First-principles data

With RPBE ΔSCF on r2SCAN+rVV10 geometries, we obtain for a surface Co atom (bonded to 9 Co, and to Al of the adsorbate; level with the adsorbate-free surface's top heavy atom; one of 3 alike) beside reacted AlMe2Cl (split into CH3Al (on Co), CH3 (on Co) and Cl (on Co)) on adsorbate-free Co (0001) facet (adsorption density 1.19 nm⁻²) (remark: its lab check passed, but had no case like this; other products may be lower; about the mean of a spin-split line) an EB(Co 2p3/2) − EB(substrate Co 2p3/2) of -0.13 eV.